Formula, measured, Functional, Remark, Φ_Bn [eV], Φ_Bp [eV]
P63mc MoN(11-20) on R3m ZrCl2(0001), -, r²SCAN+rVV10 with HSE06 band edges, this method failed a lab check: a barrier's change between two metals on one substrate, 0.524, 0.844
P63/mmc La(0001) on R-3 ZnSnF6(01-12), -, r²SCAN+rVV10 with HSE06 band edges, this method failed a lab check: a barrier's change between two metals on one substrate, 0.164, 6.16
fcc Al(100)/tetragonal SrWO4(001), -, r²SCAN+rVV10 with HSE06 band edges, this method failed a lab check: a barrier's change between two metals on one substrate, 0.569, 5.38
δ-Ni2Si(001)/α-B6O(01-12), -, r²SCAN+rVV10 with HSE06 band edges, this method failed a lab check: a barrier's change between two metals on one substrate, 1.18, 1.62
Fm-3m Ag(111) on P63mc ZnO(11-20), "Ag on ZnO: Schottky barrier for electrons = 0.8 eV ((000-1) face, chemically cleaned, air-exposed, ideality factor 1.1, C-V)", r²SCAN+rVV10 with HSE06 band edges, this method failed a lab check: a barrier's change between two metals on one substrate, 0.434, 2.09
L12 VRh3(111)/trigonal SrSb2O6(11-20), -, r²SCAN+rVV10 with HSE06 band edges, this method failed a lab check: a barrier's change between two metals on one substrate, 1.07, 3.79
fcc Al(100)/PbFCl-type BaHCl(001), -, r²SCAN+rVV10 with HSE06 band edges, this method failed a lab check: a barrier's change between two metals on one substrate, 2.04, 2.39
Pm-3m MgAu(110) on Fm-3m CaO(100), -, r²SCAN+rVV10 with HSE06 band edges, this method failed a lab check: a barrier's change between two metals on one substrate, 2.03, 3.28
InAlAs2(110) contacted by Al, -, r²SCAN with HSE06 band edges, this method failed a lab check: a barrier's change between two contacts on one III–V crystal; this method failed a lab check: a barrier's change between two nitrides or other such compounds on Si or Ge, 0.535, 0.825
TiS2/monolayer PdS2 contact, -, r²SCAN+rVV10 with HSE06 band edges, "this method failed a lab check: a barrier's change between two contacts, against spectra", 1.57, 0.670
tetragonal NbP(101)/delafossite CuCrO2(11-20), -, r²SCAN+rVV10 with HSE06 band edges, this method failed a lab check: a barrier's change between two metals on one substrate, 1.75, 1.51
P63/mcm Zr5Si3(10-10) on R3m MoS2(0001), -, r²SCAN+rVV10 with HSE06 band edges, this method failed a lab check: a barrier's change between two metals on one substrate, 0.526, 0.885